Computed values

tantalum niobium vanadium oxide (Ta₂NbVO₁₀) (Pm) (-0.75% [001] uniaxial strain) was studied in DFT (PBE), where its volume equals 13.7 Å³/atom.
ordered Cd₀.₂₅Zn₀.₇₅S₀.₅Te₀.₅ (P-4m2) (ε_biax = +0.8% in the (001) plane) was studied in Stillinger-Weber (force field), where its strain-induced change in total energy equals 1.004 meV/atom and its mean in-plane normal stress in the tension-positive convention equals 0.788 GPa.
Within SevenNet-l3i5 (machine-learned potential), KCaZrNbO6 (F-43m) is found to have a wavenumber of the lowest-lying optical phonon at the Brillouin zone centre (negative if imaginary) of -171.7 cm⁻¹.
Within HSE06@PBE, Sn2GeSiO8 (Cmm2) is found to have a calculated band gap of 2.94 eV.
V₃Al₉Sn intermetallic (P6₃/mmc) was studied in DFT (PBE), where its formation enthalpy equals -0.04 eV per atom.
Zn2SSe (P-4m2) was studied in SevenNet-0 (machine-learned potential), where its volume equals 21.9 Å³/atom.
Within DFT (PBEsol), KAlO2 (Fd-3m) is found to have an isotropic Poisson ratio (VRH) of 0.330.
ordered HgS₀.₅Se₀.₂₅Te₀.₂₅ (P3m1) (fixed Cd₄S₂SeTe cell) was studied in HSE06 hybrid DFT, where its calculated band gap equals 0.00 eV.
Within DFT (PBEsol), gallium vanadium nitride (Ga₃V₃N₈) (P-6) (-1.5% [0001] uniaxial strain) is found to have a volume of 12.8 Å³/atom.
Within PET-OMat-S (machine-learned potential), CuAu-ordered Ga2SbAs (P-4m2) (+0.5% biaxial strain in the (001) plane) (remark: without LO-TO splitting) is found to have an ω_max(Γ) of 229 cm⁻¹.
Within DFT (PBE), lithium bismuthide (Li₃Bi) (P6₃/mmc) (-0.8% [0001] uniaxial strain) is found to have an avg. transverse strain εT of 0.018 %.
Within DFT-LDA, ordered SnCdS₀.₅Se₁.₅ (Pm) (2 GPa) (remark: doubtful) is found to have a volume of 22.6 Å³/atom.